DFT results

With r2SCAN+rVV10, we obtain for ZrNI (R3̄m) a computed band gap of 1.0 eV.